First-principles data

* LaSrON (R3m, No. 160): r²SCAN shifted to the HSE06 gap refractive index extrapolated to infinite wavelength 2.25, optical dielectric constant 5.07, refractive index at 589 nm 2.39, static electronic birefringence 0.098, birefringence (λ = 589 nm) 0.134, photon energy at which the direct absorption coefficient reaches 1 μm⁻¹ 2.71 eV
* Ba3Si2P4 (C2/c, No. 15): r²SCAN+rVV10 shifted to the HSE06 gap refractive index extrapolated to infinite wavelength 2.84, optical dielectric constant 8.05, refractive index at 589 nm 3.39, static electronic birefringence 0.139, birefringence (λ = 589 nm) 0.091, photon energy at which the direct absorption coefficient reaches 1 μm⁻¹ 1.64 eV
* Mg2AtBr3 (P-3m1, No. 164): r²SCAN shifted to the HSE06 gap + spin-orbit coupling refractive index extrapolated to infinite wavelength 1.95, optical dielectric constant 3.80, refractive index at 589 nm 2.00, static electronic birefringence 0.020, birefringence (λ = 589 nm) 0.023, Abbe number (ν_d) 25
* AlYF6 (Fm-3m, No. 225): r²SCAN shifted to the HSE06 gap refractive index extrapolated to infinite wavelength 1.36, optical dielectric constant 1.85, refractive index at 589 nm 1.37, Abbe number (ν_d) 110, photon energy at which the direct absorption coefficient reaches 1 μm⁻¹ 10.26 eV, calculated onset–gap separation (E_onset − E_gap) 0.69 eV